First-principles data

ordered TaW0.8Mo0.2 (P4/mmm, No. 123), +1.5% [110] uniaxial strain / HSE06 / volume: 16.8 Å³ per atom